Computed values

Calculations on the band of the bend of OH bonded to Si (the highest in wavenumber of 3 such; one mode per cell) at the reacting site before the step O-H* + SiMe3(NC4H8) → O-SiMe2(NC4H8)* + CH4 on amorphous SiO2 with 4.1 OH/nm² (1.5 nm² per periodic cell) with PBEsol (remark: not checked against measurements; one small patch, and a learned potential made the glass) yield an integrated IR absorption intensity per cell, polarised along the surface normal of 21 km/mol.
Calculations on the band of the bend of SiH bonded to three Si (2 modes per cell) at the reacting site after the step Ge2H6(g) → Ge2H5* + H* (at two bonded surface atoms (bare Si and bare Si)) on Si(110) covered with hydrogen except at the reacting site (1.3 nm² per periodic cell) with r2SCAN+rVV10 (remark: not checked against measurements; the product may have lower forms) yield an integrated IR absorption intensity per cell, polarised along the surface normal of 34 km/mol.